First-principles data

According to PBEsol, a neutral Ta vacancy (site 2 of 3) in Ta3NbC (P-1) (30-atom cell) has a DOS within ~0.4 eV of E_F of 0.719 states/eV per atom.

According to PBEsol, a N-on-C substitution (N_C) (next to 2 Tc and 4 U) in UTcC2 (#62) (with 12.5% nitrogen) has a DOS within ~0.4 eV of E_F of 1.207 states/eV per atom.

According to AM05, the neutral Zn vacancy (V_Zn) in Ti2Pt2NiCuZn2 (#115) (32-atom supercell) has a DOS within ~0.4 eV of E_F of 0.745 states/eV per atom.

At the LDA level, a film with its surfaces parallel to the (001) planes of Ir6NiGa5 (~13 Å thick ({110} of the parent cubic lattice)) shows a net magnetic moment μ of 0.0 μB/atom.